## Al(C₂H₅)₃ on Al-terminated Al₃Ta(110) with 5.0 I atoms per nm² preadsorbed, A = 1.4 nm²
RPBE//rev-vdW-DF2 results
remark: a rough estimate, and no saddle
energy to press the molecule through the layer, relative to the gas: 2.33 eV